Simulation summary

Formula	Space group	Case	Functional	Remark	Result
trigonal TaSiC2	P3m1, #156	-	PET-MAD-S 1.6 (machine-learned potential)	-	enthalpy of formation -0.05 eV/atom
HfNb2VC4	R3m	(11-20) surface, 6.3 Å film	DFT (r2SCAN)	-	work function 3.79 eV
tetragonal Ag2GaVTe4	I-4, #82	neutral silver-site vacancy (site 2 of 2), relative to the pure elements, supercell of 32 atoms	MACE-MPA-0 (machine-learned potential)	-	formation energy 0.25 eV
trigonal Ge4SiC	P3m1, #156	neutral carbon-site vacancy, 24 atoms per supercell	DFT-PBE	-	mean radial displacement of the defect's first coordination shell (positive outward) -1.018 Å; maximum host-atom displacement 1.018 Å
monoclinic NiCuSe2S2	P2/m, #10	-	PET-OMat-S (machine-learned potential)	-	bulk modulus B 79 GPa
Pb3C2Ge	P3m1	(11-20) surface, 7.8 Å film	DFT-PBE	doubtful: it includes the strain energy of another functional's geometry	surface energy σ 0.50 J/m^2
CoSe	P63/mmc	(11-20) surface, 5.3 Å film	DFT-PBEsol	-	DOS near E_F (about ±0.4 eV) 0.895 states/eV per atom
cubic ordered Rb0.5K0.5ZnF3	Fm-3m, #225	-	PBE+D2	doubtful: it includes the strain energy of another functional's geometry	enthalpy of formation -2.68 eV/atom